First-principles data

Q: What does DFT (PBEsol) give for BeCdSSe [Pmm2]?
A: The energy of formation is -0.69 eV per atom.